Computed values

At the DFT-LDA level, Li/Si co-substituted wurtzite AlN with cation-site fractions of 2.08% Li and 4.17% Si (0 GPa, Al45Si2LiN48 quasirandom supercell, single configuration) shows a stiffened longitudinal acoustic velocity along c of 10.89 km/s.
According to DFT (PBEsol), Zn/Hf co-substituted wurtzite AlN with cation-site fractions of 16.7% Zn and 16.7% Hf ((0001) layer biaxially strained by +3%, one Al32Zn8Hf8N48 quasirandom cell, no configurational averaging) (remark: not checked against measurements) has a stiffened longitudinal acoustic velocity along c of 6.95 km/s.
At the DFT (PBEsol) level, In/La co-substituted wurtzite AlN with cation-site fractions of 12.5% In and 12.5% La (0 GPa, Al36In6La6N48 quasirandom supercell, single configuration) shows a stiffened longitudinal acoustic velocity along c of 8.02 km/s.
At the r2SCAN+rVV10 level, wurtzite-structure ZnO with 16.7% of its cation sites occupied by Cd (0 GPa, Zn40Cd8O48 quasirandom supercell, single configuration) (remark: not checked against measurements) shows a stiffened longitudinal acoustic velocity along c of 6.03 km/s.
According to r2SCAN+rVV10, wurtzite-structure AlN with 16.7% of its cation sites occupied by Lu ((0001) layer biaxially strained by +2%, one Al40Lu8N48 quasirandom cell, no configurational averaging) (remark: not checked against measurements) has a stiffened longitudinal acoustic velocity along c of 7.98 km/s.
At the r2SCAN+rVV10 level, wurtzite Al0.67Sc0.33N with Si on 4.17% of the cation sites and C on 4.17% of the anion sites (0 GPa, Al30Sc16Si2C2N46 quasirandom supercell, single configuration) shows a stiffened longitudinal acoustic velocity along c of 8.93 km/s.
At the r2SCAN meta-GGA level, wurtzite AlN with Sc on 12.5% of the cation sites (stress-free, one quasi-random Al42Sc6N48 cell) shows a stiffened longitudinal acoustic velocity along c of 10.19 km/s.
According to r2SCAN meta-GGA, wurtzite-structure Al0.67Sc0.33N with 16.7% of its cation sites occupied by Ga (0 GPa, Al24Sc16Ga8N48 quasirandom supercell, single configuration) has a stiffened longitudinal acoustic velocity along c of 8.29 km/s.
At the DFT-LDA level, Ca/Hf co-substituted wurtzite AlN with cation-site fractions of 8.33% Ca and 8.33% Hf ((0001) layer biaxially strained by +3%, one Al40Ca4Hf4N48 quasirandom cell, no configurational averaging) (remark: not checked against measurements) shows a stiffened longitudinal acoustic velocity along c of 8.17 km/s.
According to r2SCAN meta-GGA, zirconium-doped wurtzite GaN (6.25% of the cation sites) with 2.08% compensating cation vacancies (0 GPa, Ga44Zr3N48 quasirandom supercell, single configuration) (remark: not checked against measurements) has a stiffened longitudinal acoustic velocity along c of 7.69 km/s.
According to r2SCAN meta-GGA, wurtzite Al0.75Sc0.25N with Zn on 4.17% of the cation sites and Hf on 4.17% of the cation sites (stress-free, one quasi-random Al32Sc12Hf2Zn2N48 cell) has a stiffened longitudinal acoustic velocity along c of 8.51 km/s.
According to r2SCAN meta-GGA, wurtzite Zn0.67Mg0.33O with 8.33% of the anions replaced by Se (0 GPa, Zn32Mg16O44Se4 quasirandom supercell, single configuration) (remark: not checked against measurements) has a stiffened longitudinal acoustic velocity along c of 6.59 km/s.
At the DFT (PBEsol) level, wurtzite AlN with Mg on 16.7% of the cation sites and Ta on 8.33% of the cation sites ((0001) film at -3% biaxial strain, one quasi-random Al36Mg8Ta4N48 cell) (remark: not checked against measurements) shows a stiffened longitudinal acoustic velocity along c of 9.28 km/s.
At the HSE06 hybrid DFT level, Li/P co-substituted wurtzite AlN with cation-site fractions of 4.17% Li and 4.17% P (0 GPa, Al44Li2P2N48 quasirandom supercell, single configuration) shows a stiffened longitudinal acoustic velocity along c of 10.92 km/s.
According to DFT (PBEsol), Zn/Hf co-substituted wurtzite Al0.75Sc0.25N with cation-site fractions of 2.08% Zn and 2.08% Hf (0 GPa, Al34Sc12HfZnN48 quasirandom supercell, single configuration) has a stiffened longitudinal acoustic velocity along c of 8.63 km/s.
According to DFT-LDA, Mg/Nb co-substituted wurtzite GaN with cation-site fractions of 4.17% Mg and 2.08% Nb (0 GPa, Ga45Mg2NbN48 quasirandom supercell, single configuration) (remark: not checked against measurements) has a stiffened longitudinal acoustic velocity along c of 7.96 km/s.
At the r2SCAN meta-GGA level, tin-doped wurtzite ZnO (4.17% of the cation sites) with 4.17% compensating cation vacancies (0 GPa, Zn44Sn2O48 quasirandom supercell, single configuration) (remark: not checked against measurements) shows a stiffened longitudinal acoustic velocity along c of 5.86 km/s.
According to r2SCAN meta-GGA, wurtzite-structure GaN with 16.7% of its cation sites occupied by Gd ((0001) layer biaxially strained by -3%, one Ga40Gd8N48 quasirandom cell, no configurational averaging) (remark: not checked against measurements) has a stiffened longitudinal acoustic velocity along c of 7.04 km/s.
According to r2SCAN meta-GGA, wurtzite-structure AlN with 50% of its cation sites occupied by Sc (0 GPa, Al24Sc24N48 quasirandom supercell, single configuration) has a stiffened longitudinal acoustic velocity along c of 7.91 km/s.
At the r2SCAN+rVV10 level, wurtzite-structure AlN with 27.1% of its cation sites occupied by Sc ((0001) layer biaxially strained by -1%, one Al35Sc13N48 quasirandom cell, no configurational averaging) (remark: not checked against measurements) shows a stiffened longitudinal acoustic velocity along c of 9.48 km/s.
According to r2SCAN meta-GGA, scandium-doped wurtzite GaN (50% of cation sites) with dopants only in alternate basal planes (fully relaxed Ga24Sc24N48 supercell) (remark: not checked against measurements) has a stiffened longitudinal acoustic velocity along c of 7.05 km/s.
At the DFT (PBEsol) level, wurtzite-structure AlN with 33.3% of its cation sites occupied by Lu ((0001) layer biaxially strained by +2%, one Al32Lu16N48 quasirandom cell, no configurational averaging) (remark: not checked against measurements) shows a stiffened longitudinal acoustic velocity along c of 6.27 km/s.
At the DFT-LDA level, wurtzite GaN with Mg on 4.17% of the cation sites and Hf on 4.17% of the cation sites (stress-free, one quasi-random Ga44Mg2Hf2N48 cell) (remark: not checked against measurements) shows a stiffened longitudinal acoustic velocity along c of 7.70 km/s.
According to DFT (PBEsol), Ca/Ta co-substituted wurtzite AlN with cation-site fractions of 25% Ca and 12.5% Ta (0 GPa, Al30Ca12Ta6N48 quasirandom supercell, single configuration) has a stiffened longitudinal acoustic velocity along c of 6.26 km/s.
At the DFT-LDA level, wurtzite Al0.67Sc0.33N with compensating vacancies on 2.08% of the cation sites and compensating vacancies on 2.08% of the N sites (stress-free, one quasi-random Al31Sc16N47 cell) shows a stiffened longitudinal acoustic velocity along c of 8.13 km/s.
According to r2SCAN+rVV10, wurtzite AlN with Er on 16.7% of the cation sites (stress-free, one quasi-random Al40Er8N48 cell) has a stiffened longitudinal acoustic velocity along c of 8.32 km/s.
At the DFT (PBEsol) level, wurtzite AlN with Zn on 12.5% of the cation sites and Sn on 12.5% of the cation sites (stress-free, one quasi-random Al36Zn6Sn6N48 cell) shows a stiffened longitudinal acoustic velocity along c of 8.98 km/s.
At the r2SCAN meta-GGA level, wurtzite-structure AlN with 8.33% of its cation sites occupied by Lu ((0001) layer biaxially strained by +1%, one Al44Lu4N48 quasirandom cell, no configurational averaging) (remark: not checked against measurements) shows a stiffened longitudinal acoustic velocity along c of 9.24 km/s.
At the r2SCAN meta-GGA level, wurtzite AlN with B on 4.17% of the cation sites ((0001) film at -1% biaxial strain, one quasi-random Al46B2N48 cell) (remark: not checked against measurements) shows a stiffened longitudinal acoustic velocity along c of 11.47 km/s.
According to r2SCAN+rVV10, Zn/Ge co-substituted wurtzite GaN with cation-site fractions of 4.17% Zn and 4.17% Ge (0 GPa, Ga44Zn2Ge2N48 quasirandom supercell, single configuration) (remark: not checked against measurements) has a stiffened longitudinal acoustic velocity along c of 8.13 km/s.
According to DFT (PBEsol), Zn/Sn co-substituted wurtzite GaN with cation-site fractions of 4.17% Zn and 4.17% Sn (0 GPa, Ga44Zn2Sn2N48 quasirandom supercell, single configuration) (remark: not checked against measurements) has a stiffened longitudinal acoustic velocity along c of 7.79 km/s.
At the DFT (PBEsol) level, wurtzite AlN with Mg on 8.33% of the cation sites and O on 8.33% of the anion sites (stress-free, one quasi-random Al44Mg4N44O4 cell) shows a stiffened longitudinal acoustic velocity along c of 10.45 km/s.